Simulation summary

Within HSE06+D3(BJ), an O dangling bond (backed by three Hf) with F in place of the O near the interface of amorphous HfO2 on monolayer WS2 (depth in a-HfO2 = 1.5 Å, relative to interface 2) (remark: one site in one model; shallow levels aren't counted) is found to have a thermodynamically stable charge state over the entire 1L-WS2 band gap of 0.00 e.